DFT results

| Formula | Case | Functional | Remark | Initial-state Zn 1s binding-energy shift (relative to its element's mean in the defect-free film) [eV] | Initial-state Zn 1s binding-energy shift (relative to the same atom without the defect) [eV] |
|---|---|---|---|---|---|
| amorphous InGaZnO_x (In/Ga/Zn molar ratio 1/1/4) | Zn atom (bonded to 4 O; 4.00 Å from the defect) at an O vacancy with one H 4.2 Å away (charge -1; as H on metal; the missing O was bonded to 1 In and 3 Zn; the metals nearest to the vacant site are Ga at 1.5 Å, In at 1.8 Å, Zn at 2.5 Å, Zn at 2.6 Å and Zn at 3.3 Å) | r2SCAN meta-GGA | not checked against measurements; a learned potential made the glass; metals trap two of the electrons, and in HSE06 such forms are almost never as stable as charge +1; without the cell's charged background, about 0.2 eV higher per unit of positive charge; with the core hole its sign may differ | 0.20 | -0.12 |
| amorphous In-Zn mixed oxide with a molar In-to-Zn ratio of 2:1 | Zn atom (bonded to 4 O; 3.02 Å from the defect) at an O vacancy (charge +2; the missing O was bonded to 2 In and 1 Zn; nearest metals In at 2.1 Å, Zn at 2.4 Å, In at 3.0 Å, Zn at 3.0 Å and In at 3.2 Å) | r2SCAN meta-GGA | not checked against measurements; a learned potential made the glass; includes a lasting rearrangement of the glass; without the cell's charged background, about 0.2 eV higher per unit of positive charge; with the core hole its sign may differ | 0.18 | -0.07 |